First-principles data

| crystal | case | functional | minimum Cl-Cu distance between adsorbate Cl and surface Cu [angstrom] |
|---|---|---|---|
| Cl atom adsorbed on the clean Cu(111) surface | 1.14 adsorbates per nm² | RPBE | 2.43 |